Calculated properties

amorphous mixed oxide of indium, gallium and zinc in the atomic proportions 3:1:2, O atom (bonded to 3 In and 1 Zn; 3.87 Å from the defect) at an O vacancy holding one H (charge +1; as H on metal; the missing O was bonded to 1 In and 2 Zn; nearest metals Zn at 1.9 Å, Zn at 2.0 Å, In at 2.1 Å, In at 3.3 Å and Ga at 3.4 Å)
functional: HSE06 on r²SCAN geometries
remark: such values missed their lab check; a learned potential made the glass
¹⁷O NMR quadrupolar coupling parameter C_Q: -3.03 MHz

tetragonal Ru2Al3 (space group No. 139), chromium diffusing by the vacancy mechanism, replacing aluminum, with an aluminum-site vacancy as its partner
functional: RPBE on r²SCAN geometries
magnetic moment of Cr in the lowest-energy state: 1.34 Bohr magnetons

Ta5N6 (space group P63/mcm), Hf migration by the interstitial mechanism
functional: optB86b-vdW on r²SCAN geometries
remark: not checked against measurements
true interstitial energy above the ground-state configuration on a host lattice site: 0.19 eV

Ga-Zn-O in the amorphous phase (Ga:Zn at. ratio 1:1), O atom (bonded to 3 Ga and 1 Zn; 2.93 Å from the defect) at an O vacancy holding one H (charge +1; as H on metal; the missing O was bonded to 2 Ga and 1 Zn; nearest metals Ga at 1.8 Å, Ga at 2.7 Å, Zn at 3.0 Å, Zn at 3.5 Å and Ga at 3.6 Å)
functional: HSE06 on r²SCAN geometries
remark: such values missed their lab check; a learned potential made the glass
¹⁷O NMR quadrupolar coupling parameter C_Q: 3.37 MHz

GaN (space group No. 186), ordered alloy with Al substituting for 1 of 8 Ga atoms, WZ structure, P3m1 Ga7AlN8 cell, charge state q = 0, tension ∥ [0001], other σ_ij = 0
functional: r2SCAN
transverse strain perpendicular to the loading direction and to [2-1-10] at 13.4% tensile strain: -1.3 %
transverse strain perpendicular to the loading direction and to [2-1-10] at 15% tensile strain: -1.2 %
transverse strain perpendicular to the loading direction and to [2-1-10] at 17.5% tensile strain: -0.7 %

α-quartz GeO2 (space group No. 152), titanium substituting for germanium (Ti_Ge), spin state with total moment 1 μB for defect charge +1 and 0 μB for defect charge 0
functional: HSE06
remark: the same atoms are lower as another defect; such values missed their lab check
1D effective phonon energy ħΩ, charge +1, +1/0 CCD: 30 meV
reorganization energy in charge state 0, from the optimized geometry of charge state +1: 1.40 eV
Huang–Rhys factor on the q = 0 potential energy surface, starting from the q = +1 structure: 30
1D effective phonon energy ħΩ, charge 0, +1/0 CCD: 42 meV
emission linewidth at 0 K for electron capture by the +1 charge state: 0.62 eV

orthorhombic MoN (space group No. 62), Ca in solid solution, rich limits from the elemental reference phases or the onset of spontaneous vacancy formation, neglecting secondary compound phases
functional: r2SCAN
remark: this method missed its lab check; the perfect host can distort, which makes this less sure; this route is in doubt
Q (V_Mo mechanism, equilibrium, Mo-rich, from the most stable site): 3.48 eV
activation energy for Mo-vacancy-mediated diffusion at equilibrium under N-rich conditions, referenced to the most stable site: 2.45 eV

gaseous RhOF, name: fluorooxorhodium
functional: binary-encounter-Bethe (BEB) theory on G0W0 levels//ωB97X-D3(BJ)
remark: not checked against measurements
⟨σ_ion v⟩ for Maxwellian electrons at kT_e = 2 eV: 1.4e-16 m³/s
⟨σ_ion v⟩ for Maxwellian electrons at kT_e = 3 eV: 1.3e-15 m³/s
⟨σ_ion v⟩ for Maxwellian electrons at kT_e = 5 eV: 9.4e-15 m³/s
⟨σ_ion v⟩ for Maxwellian electrons at kT_e = 10 eV: 5.2e-14 m³/s

diffusion of the interstitial B along the coincidence interface of Al3Sc(111) with Ti-terminated TiN(111), coincidence-site match of 1:4 surface cells, θ = 0°, TiN strain -3.4%, -3.4%
functional: RPBE
remark: the same calculation in r2SCAN missed its lab check; an idealized interface
energy barrier to migration along [10-1]: 1.30 eV
energy barrier to migration along [-12-1]: 1.30 eV
lowest-direction migration energy relative to bulk: -0.26 eV
migration barrier in the easiest direction minus the bulk's, plus the segregation energy: -0.67 eV

monoclinic HfO2 (space group P21/c), Sn on Hf's site next to interstitial H, net spin 1 μB at charge 0 and 0 μB at charge -1, in a metastable form at charge 0
functional: r2SCAN
remark: one charge is never the lowest (negative U); it has rearranged away from the named sites; the host also self-traps holes; such barriers missed their lab check, and real ones can be far lower
nonradiative hole capture barrier in the Marcus approximation, charge state -1 before capture: 0.02 eV

tetragonal MgZnSe2 (space group No. 115), manganese interstitial (Mn_i), ordered phase of the alloy
functional: HSE06
remark: a lower state may be missing; this method missed its lab check on levels
luminescence band width at 300 K for capture of a hole by the defect with charge +1: 0.55 eV

isomerization of the cyclic adsorbate cyclo[C(O)CHCHCHCHCH]* to ring-opened CHCHCHCHCHCO* on Rh(100)
functional: RPBE//rev-vdW-DF2
E_TS − E_IS, with the adsorbed reactant as initial state: 0.79 eV